Simulation summary

S vacancy in the near-interface region of amorphous SiO2 on a single MoS2 layer, 1.5 Å into the monolayer MoS2 from interface 1, at a site bonded to 3 Mo, Fermi level at the VBM of monolayer MoS2, against orthorhombic S8
functional: r2SCAN+rVV10
remark: one site in one model; not checked against measurements
ΔEf, charge state 0: 3.01 eV

HfZrO4 [Pc], Rh on Hf's site, net spin 1 μB at charge -4 and 0 μB at charge -5, in a metastable form at charge -4
functional: HISS
remark: it has rearranged away from the named sites; one charge is never the lowest (negative U); this method missed its lab check
transition level ε(4-/5-) measured from the VBM: 5.49 eV
transition level ε(4-/5-) measured down from the CBM: 1.01 eV

gas-phase dissociative electron attachment e⁻ + Hf(CF3)(NMe2)3 → Hf(CF3)(NMe2)2 + NMe2⁻
functional: r2SCAN-D4//ωB97X-D3(BJ)
remark: not checked against measurements
thermodynamic threshold energy at 0 K: 3.66 eV

amorphous Si3N4 with 4.3 NH2 and 4.3 NH per nm², etch step (*N)SiF3 + HF(g) + HF(g) → *NH + HF(g) + SiF4(g) (HF breaking the last Si-N back bond, with a second HF as the proton's relay; once the site has reacted with 2 HF), at the Si that starts bonded to F at 1.57, F at 1.58, F at 1.59 and N at 1.68 Å, whose 1.68 Å bond breaks, 1.16 nm² cell
functional: r2SCAN+rVV10
remark: its edge-sharing tetrahedra may be unusually reactive; one patch of a glass that a learned potential made; one site of one small amorphous model; the reference surface relaxed to a lower form; the surface is metastable, as it has a lower form
ZPE contribution to the overall reaction energy (reactants and products both separated): 0.08 eV

near-interface Si_C centre for SiO2 on the polar faces of 4H-SiC, interface model 3, 3.0 Å into the 4H-SiC from interface 2, the C face, (000-1), of 4H-SiC against SiO2, at a site bonded to 4 Si, Fermi level at the VBM of 4H-SiC, against Si and graphite
functional: r2SCAN meta-GGA
remark: one site in one model; not checked against measurements
ΔEf, charge state +1: 3.95 eV
ΔEf, charge state 0: 4.10 eV
ΔEf, charge state -1: 6.78 eV

single C adatom on bare CoSi2(111), ending in a Si-Co-Si trilayer
functional: RPBE
remark: not checked against measurements
energy change on adsorbing an isolated atom on the surface (negative if bound): -5.814 eV

diamond (C), substitutional Ir, net spin 1 μB at charge 0 and 0 μB at charge -1
functional: HISS
remark: this method missed its lab check
transition level ε(0/-) measured from the VBM: 4.74 eV
transition level ε(0/-) measured down from the CBM: 1.28 eV

zinc-blende GaP [F-43m], Br migration by the interstitial mechanism, path: the lowest for long-range travel, charge +1
functional: DFT (PBEsol)
remark: not checked against measurements
lowest principal component of the activation elastic dipole tensor, transition state minus the orientation average of the ground state (positive if the crystal expands): -0.9 eV
intermediate principal component of the activation elastic dipole, saddle point minus orientation-averaged ground state (positive if it expands the crystal): -0.1 eV
highest principal value of the activation elastic dipole tensor (saddle point minus orientation-averaged ground state, positive for expansion): 7.7 eV

MgSiO3 (amorphous), reaction Mg-O + NH3 → Mg-NH2 + H-O of one molecule with one Mg-O bond, at one 2.19 Å bond picked as typical, with the attacked Mg bonded to 6 O, and the leaving O to 1 Si and 3 Mg at angles of 90°, 90° and 99° to the bond
functional: r2SCAN on r2SCAN+rVV10 geometries
remark: not checked against measurements; a learned potential made the glass; other bonds change too; the search is unsure in glasses with a metal
pre-reaction complex (PRC) formation energy from the free gas molecule and the empty glass host: -0.70 eV

amorphous In-Zn oxide (In:Zn = 2:1), O atom (bonded to 2 In and 2 Zn; 3.16 Å from the defect) at interstitial H (charge -1; as H on metal; nearest metals Zn at 1.6 Å, Zn at 1.7 Å, In at 2.9 Å, In at 3.3 Å and Zn at 3.6 Å)
functional: r2SCAN meta-GGA
remark: such values missed their lab check; a learned potential made the glass; usually not the lowest form at this charge; includes a lasting rearrangement of the glass; the sign means little, as η is near 1
¹⁷O NMR quadrupolar coupling parameter C_Q: -3.06 MHz
asymmetry parameter η of the electric field gradient tensor: 0.93

a-InZnO (In:Zn = 5:1), O atom (bonded to 3 In and 1 Zn; 3.06 Å from the defect) at interstitial H (charge -1; as H on metal; nearest metals In at 1.8 Å, In at 1.9 Å, In at 3.0 Å, In at 3.5 Å and Zn at 3.6 Å)
functional: r2SCAN meta-GGA
remark: such values missed their lab check; a learned potential made the glass; usually not the lowest form at this charge
¹⁷O NMR quadrupolar coupling parameter C_Q: 1.76 MHz
asymmetry parameter η of the electric field gradient tensor: 0.71

β-Ga2O3 [C2/m], Pt on Ga's site, charge 0, spin 1/2, on the Ga site with 6 O at a mean 2.00 Å, about C1 symmetry, nucleus: Pt with 6 O at 2.01 to 2.29 Å, part of the defect and with the most spin
functional: DD-PBE0 on HSE06 geometries
atomic spin population (Voronoi partitioning): 0.639 electrons

dissociation of adsorbed AlH(CH3)2 into adsorbed AlH(CH3) and CH3 on mixed Al/Ir-terminated IrAl(110) precovered with 3.9 aluminum atoms per nm², 1.02 nm² cell
functional: harmonic transition-state theory on RPBE//rev-vdW-DF2
remark: an adsorbed state may be short-lived; the saddle is mainly another motion than the bond's breaking
300 °C reverse rate constant per site at unit coverages, log10(k/s⁻¹): -3.0

a-InGaZnO4 surface at a coverage of 6.9 OH/nm², band of the torsion of OH bonded to Ga (one mode per cell) at the reacting site before the step O-H* + SiMe3(NMe2) → O-SiMe3* + HNMe2, 1.2 nm² cell
functional: DFT (PBEsol)
remark: not checked against measurements; one small patch, and a learned potential made the glass
infrared band strength per cell for out-of-plane polarisation: 0.9 km/mol

a single Mn adatom at a B step (with a triangular microfacet) of Ru(0001)
functional: transition-state theory on r2SCAN+rVV10 with PBEsol's prefactor
remark: this method missed its lab check on barriers; the program warned about an electronic state; the slab's magnetism may be an artefact; only a scale, as the barrier is under 3 kT
terrace hopping rate per path at 400 °C: 1.8e+11 s⁻¹

monoclinic ZrO2, La atom occupying a Zr lattice site paired with interstitial H, charge 0
functional: r2SCAN meta-GGA
remark: such values missed their lab check, which had only other elements
initial-state ΔEB(Zr 3d), defective minus perfect crystal, for a single atom 2.6 Å from the defect centre (lower signed value of 2 site types there): -0.05 eV
Zr 3d BE shift vs. defect-free bulk in the initial-state approximation (single atom 2.6 Å from the defect centre, higher-valued of 2 environments at this distance): 0.19 eV
Zr 3d binding energy shift relative to defect-free bulk in the initial-state approximation (single atom 4.4 Å from the defect centre): 0.05 eV

amorphous Ga-Zn oxide (Ga:Zn = 1:2), Zn atom (bonded to 4 O at 1.87 to 2.09 Å) (the lower in coupling of 2 such), defect-free, quenched sample 3
functional: r2SCAN meta-GGA
remark: such values missed their lab check; a learned potential made the glass; the sign means little, as η is near 1
⁶⁷Zn quadrupolar coupling constant C_Q: 20.9 MHz
asymmetry parameter η of the electric field gradient tensor: 0.92

3C-SiC [F-43m], B on C's site next to B on C's site, 3C polytype, charge +1, spin 1/2, about Cs symmetry, nucleus: Si with 3 C at 1.88 to 1.89 Å and 1 B at 1.94 Å, 1.94 Å from the atom with the most spin, mean of 2 alike
functional: HSE06 hybrid DFT
remark: probably depends on the cell's size
atomic spin population (Voronoi partitioning): 0.001 electrons
s-orbital spin population in the atom's PAW sphere: -0.001 electrons
atomic p spin population ρp (PAW sphere): -0.001 electrons
d-orbital spin population in the atom's PAW sphere: 0.003 electrons

[TaO(C6H8N3O2)(OH)2](aq), distorted octahedral, singlet, ligand bound by 1 amine N, 1 carboxyl O and 1 ring N, protonated at ring N; ligand, in any protonation state: L-histidinate
functional: ωB97M-V/SMD//B3LYP-D4 with no outer waters
Wiberg bond order between tantalum and the coordinated carboxyl oxygen: 0.49
Ta–ligand Wiberg bond order (amine N donor): 0.38
Ta–N(ring) Wiberg bond index: 0.25
Ta–O(oxo) Wiberg bond order: 1.71
minimum Ta–OH Wiberg bond order: 0.85
maximum Ta–OH Wiberg bond index: 0.87

gaseous WH3, name: tungsten trihydride
functional: binary-encounter-Bethe (BEB) theory on G0W0 levels//ωB97X-D3(BJ)
remark: not checked against measurements
maximum total electron ionization cross section σ_max: 7.99 Å²
incident electron energy at maximum ionization cross section: 60 eV

clean Co(0001) surface after uptake of 4.8 H atoms/nm², reaction 1/2 H2(g) → H(surface), 0.63 nm² cell
functional: rev-vdW-DF2//r2SCAN+rVV10
remark: r2SCAN+rVV10 missed its lab check
mean ΔE_rxn from zero up to this coverage: -0.52 eV
average reaction energy from 1.6 per nm² to this coverage: -0.52 eV

Mo substituting for Al at the coincidence interface of RuAl(110) with O-terminated α-quartz SiO2(0001), one solute atom per 1.26 nm², matched at 10:6 surface cells, rotated by 0°, SiO2 strained by 1.1% and -1%
functional: RPBE
remark: the same calculation in r2SCAN missed its lab check; an idealized interface, with no sites tried inside the SiO2; the partner has distorted; the host has moments that may be an artifact; the interface was relaxed in a higher electronic state; the conductor would break within itself first; the fracture surfaces are metastable; the bare oxygen-rich face may have a lower form
solute-induced change in the work of separation per solute atom in the Rice-Wang model, solute on the RuAl side after fracture (negative = embrittling): 0.02 eV

NiSi [Pnma], defect pair of platinum and off-center nitrogen, each replacing one nickel atom,, MnP type structure, 96-site supercell, 3.56 Å apart, on lattice sites 3.85 Å apart, sharing 1 host neighbour, N beside 3 Si and 1 Ni
functional: RPBE on rescaled r2SCAN geometries
remark: not checked against measurements; may include binding to the vacancy beside N
binding energy (positive for attraction): 0.052 eV

O vacancy decorated with 2 H atoms in the interfacial region of HfO2 on Ge(001), 0.4 Å into the amorphous HfO2 from interface 1, the upper (001) face of Ge against HfO2
functional: r2SCAN meta-GGA
remark: one site in one model; includes a wider rearrangement of the stack; not checked against measurements
E_bind(2 H) referenced to free atoms, positive for binding, q = 0 for both initial and final states: 5.79 eV
binding energy relative to 2 atomic H (positive if bound), EF = E_VBM + Eg of Ge: 5.79 eV

gaseous RuO3F2, name: difluorotrioxoruthenium
functional: binary-encounter-Bethe (BEB) theory on G0W0 levels//ωB97X-D3(BJ)
remark: not checked against measurements; spin-contaminated
Maxwellian EII rate coefficient at kT_e = 2 eV: 4.5e-17 m³/s
Maxwellian EII rate coefficient at kT_e = 3 eV: 6.7e-16 m³/s
Maxwellian EII rate coefficient at kT_e = 5 eV: 6.9e-15 m³/s
Maxwellian EII rate coefficient at kT_e = 10 eV: 5e-14 m³/s

α-Al2O3, Ga atom occupying an Al lattice site paired with a Mg atom occupying an Al lattice site, charge +2, spin 3/2, about C1 symmetry, nucleus: Al with 6 O at 1.83 to 2.00 Å, 2.0 Å from the atom with the most spin
functional: r2SCAN on HSE06 geometries
remark: the isotropic part lacks core polarization
²⁷Al isotropic hyperfine coupling constant: -12.5 MHz
²⁷Al dipolar hyperfine coupling b (A∥ = a_iso + 2b): -0.03 MHz

a single Zn adatom on Ti(0001)
functional: transition-state theory on RPBE with PBEsol's prefactor
remark: the same calculation in r2SCAN+rVV10 missed its lab check on barriers; only a scale, as the barrier is under 3 kT
k_hop per path along the easiest direction (T = 250 °C): 2.7e+11 s⁻¹
k_hop per path along the easiest direction (T = 400 °C): 4.4e+11 s⁻¹

TMS-silylated amorphous SiO2 with 2.1 O-SiMe3 and 2.1 OH per nm², surface O atom (bonded to H and Si, and to Hf of the adsorbate; donating an H bond to O; 3.8 Å below the adsorbate-free surface's top heavy atom) beside reacted Hf(OMe)4 (turned into C4H13HfO4 (with H from the slab, on O)), coverage 0.69 per nm²
functional: r2SCAN+rVV10
remark: one small patch, and a learned potential made the glass; the surface is metastable, as it has a lower form; other products may be lower
O–H bond length: 0.97 Å
O–Si bond length: 1.65 Å
substrate–adsorbate bond distance d(O–Hf): 2.43 Å
H-to-acceptor separation in the H bond donated to oxygen: 2.07 Å

short-circuited HfN(111)/ZnO(0001)/HfN(111) capacitor with a wurtzite film and N-terminated electrodes, 8 cation planes thick, rock-salt HfN strained to fit the film, abrupt single-domain model
functional: PBEsol on r2SCAN+rVV10 geometries
remark: not checked against measurements; an electrode reconstructed; sensitive to the k-mesh; carriers spilled into the film in r2SCAN+rVV10, so barriers and fields reflect a pinned band edge, not the interface
out-of-plane E-field in the film (negative if depolarizing): 4.6 MV/cm

diffusion of Ti through the fcc Al lattice
functional: r2SCAN meta-GGA
remark: this method missed its lab check
Em(Ti_Al–V_Al): 1.68 eV

trigonal Te [P3121], Cl on Te's site
functional: HSE06 hybrid DFT
remark: an unsure finite-size correction; spin-orbit coupling matters here, and is left out; a charge may not be stable; this method missed its lab check
transition level ε(+/0) measured down from the CBM: 0.22 eV
transition level ε(0/-) measured down from the CBM: 0.14 eV

bare (111) surface of cubic bixbyite In2O3, O atom (bonded to C, and to 2 In of the surface) of intact adsorbed HCOOH, coverage 0.56 per nm²
functional: HSE06 ΔSCF on r2SCAN+rVV10 geometries
remark: not checked against measurements; at best metastable, as a reacted form is lower; a bond of the surface opens
O 1s XPS chemical shift referenced to the O atom bonded to C in the free HCOOH molecule: -3.12 eV